First-principles data

DFT-PBEsol gives La substituting for Y in YRhSb in F-43m (1 in 8) a substitution energy of 0.3 eV.
PET-MAD-S 1.6 (machine-learned potential) predicts that Ge(Ga) (site 2 of 2) in ordered In0.2Ga0.8As0.4Sb0.6 in F222 (1 in 12) has a substitution energy of 1.0 eV.
MACE-MPA-0 (machine-learned potential) gives Li(Ga) (next to 8 Ga and 1 Ge) in Ga8Ge in C2/m (1 in 24) (remark: doubtful) a substitution energy of -0.5 eV.
DFT-PBEsol gives Co substituting for Ge (site 1 of 2) in Ge in P43212 (1 in 48) a substitution energy of 1.6 eV.
vdW-DF-C09 predicts that Cu(Mg) in LaMg2Zn3 in P6/mmm (1 in 12) (remark: doubtful: it includes the strain energy of another functional's geometry) has a substitution energy of -0.3 eV.
PET-MAD-S 1.6 (machine-learned potential) gives Cl(S) (site 1 of 3) in HfS4Se4Sn3 in P1 (1 in 12) (remark: doubtful: it includes the strain energy of another functional's geometry) a substitution energy of -1.0 eV.
DFT (r2SCAN) gives In(Hg) (site 3 of 3) in BeHg3S4 in P1 (1 in 12) a substitution energy of -0.7 eV.
r²SCAN+SOC predicts that Zr(Ti) in Nb2Ti in I4/mmm (1 in 9) (remark: doubtful: it includes the strain energy of another functional's geometry) has a substitution energy of 0.1 eV.